Computed values

1. non-crystalline InGaZnO4 carrying 6.9 OH per nm² of surface, surface Ga atom (bonded to 4 O; 1.6 Å below the adsorbate-free surface's top heavy atom) beside the adsorbed product of the step O-H* + O-GaMe2* → (O)2GaMe* + CH4 (earlier: GaMe3 binds at O-H and loses Me as CH4), surface coverage 0.86 nm⁻²: HSE06 ΔSCF on r2SCAN+rVV10 geometries (remark: its lab check passed, but had no case like this; one small patch, and a learned potential made the glass; the surface is metastable, as it has a lower form; the product may have lower forms) Ga 2p3/2 binding energy shift relative to the substrate peak 0.23 eV